Simulation summary

According to a learned potential, harmonic, on a structure that the potential relaxed and DFT didn't, hexagonal Pr3HfAs2F7 (space group P6_3/mmc, #194) has a MLIP-predicted lowest ω_opt(Γ) (< 0 if imaginary) of 25 cm^-1, a highest zone-centre mode wavenumber from an ML force field neglecting LO/TO splitting of 473 cm^-1, a minimum phonon frequency over cell-doubling q-points with a machine-learned interatomic potential (negative values denote imaginary frequencies) of -29 cm^-1, a largest imaginary phonon frequency from a machine-learning potential (given as negative, 0 if none) of -29 cm^-1 and a phonon ω_max (MLIP) of 481 cm^-1.
At the perturbation theory (r2SCAN) level, cubic Ba2AuBi (space group Fm-3m, #225) shows an ε_∞ (AMSET input) of 17.4.
According to Boltzmann equation in PET-MAD, on a structure that the potential relaxed and DFT didn't, CaFe3PtSb12 (space group R-3) (temperature: 300) has a coherence (tunnelling) conductivity normalised to total κ_L at 300 K (BTE, MLIP force constants) of 5.08 %, a Γ_4ph/Γ_total of heat-carrying modes (300 K, BTE, ML potential) of 8.6 %, a cutoff MFP giving half of the total lattice thermal conductivity at 300 K by the BTE with a machine-learned force field of 70.7 nm, a κ_lat (a axis, 300 K, MLIP-BTE) of 4.00 W/(m·K), a κ_lat along the b axis at 300 K from the phonon Boltzmann equation with a machine-learned potential of 4.00 W/(m·K) and a lattice thermal conductivity κ_L in the c direction at 300 K from the phonon BTE with a machine learning interatomic potential of 4.51 W/(m·K).
At the r2SCANh, of the electrons alone, at long wavelengths level, monoclinic Cs12Li5AuTa6O24 (space group Cm, #8) shows a real part of the refractive index of 1.677 and a birefringence of 0.013.
According to rev-vdW-DF2, hexagonal hafnium monosulfide (space group P6_3/mmc, #194) has a mass density of 10.20 g cm⁻³, a decomposition energy (negative if stable) of 133 meV per atom and an electronic DOS g(E_F) of 0.13 per eV per atom.
At the phonons at Γ and the response to a field (r2SCAN+rVV10) level, orthorhombic TlAgCd2Te4 (space group Pmn2_1, #31) (temperature: 300, bands: hse06, carriers: electrons, doping: 19) shows a low-frequency dielectric constant used as input to AMSET of 13.7 and an effective polar phonon frequency in energy units of 17 meV.
According to HSE06+D3, orthorhombic BaCd2Sb2 (space group Pnma, #62) has a total magnetic moment per atom of 0.0 μB/atom.
At the DFT-r2SCAN level, PdSi3As4 (space group I-42m) shows a cell volume per atom of 21 A^3/atom.
According to DFT-r2SCAN, orthorhombic Y2NbRu2 (space group Fdd2, #43) has an enthalpy of formation of -0.3 eV atom⁻¹.
According to DFT-r2SCAN, Ca2ReAgH6 (space group Fm-3m) has a cell volume per atom of 11 A^3/atom.
According to HSE06, with r2SCAN's spin-orbit correction, hexagonal silver cobaltite (space group P6_3/mmc, #194) has a computed bandgap of the photodiode absorber of 2.74 eV.
According to DFT-r2SCAN, triclinic Tl2Ag2HgZn3As4Se12 (space group P1, #1) has a cell volume per atom of 27 A^3/atom.